Calculated properties

Q: What does r2SCAN give for AlGe2AsO8 (space group Immm) (temperature: 300, grain: 20)?
A: The maximum directional lattice thermal conductivity at 300 K from the Boltzmann transport equation with r2SCAN is 39.42 W m⁻¹ K⁻¹, the Tr(κL)/3 of the isotopically pure material at 300 K (BTE, r2SCAN functional) is 33.24 W m⁻¹ K⁻¹, the 4-phonon to total scattering rate ratio for heat-carrying modes (phonon BTE, r2SCAN, 300 K) is 2.3 %, the Λ at κ_cum/κL = 0.5 (r2SCAN phonon BTE, 300 K) is 74.4 nm, the lattice contribution to the thermal conductivity along a at 300 K (Boltzmann transport, r2SCAN functional) is 28.27 W m⁻¹ K⁻¹ and the phonon thermal conductivity along b at 300 K from r²SCAN Boltzmann transport calculations is 29.56 W m⁻¹ K⁻¹.

Q: What does r2SCAN+rVV10 give for BeSe (space group P63mc)?
A: The maximum directional lattice thermal conductivity at 300 K from the Boltzmann transport equation with r2SCAN is 84.12 W m⁻¹ K⁻¹.